hybrid DFT (HSE06) predicts that SrLaScSnO6 (No. 146) (remark: doubtful: the cell and its end members may not have kept one structure) has an energy of mixing ΔE_mix (reference states: SrLa2SnO6 and SrSc2SnO6, both in space group R3) of -82.76 meV/atom.
hybrid DFT (HSE06) gives Sr2La3ScSn2O12 (No. 146) an energy of mixing ΔE_mix (reference states: SrLa2SnO6 and SrSc2SnO6, both in space group R3) of -23.16 meV/atom.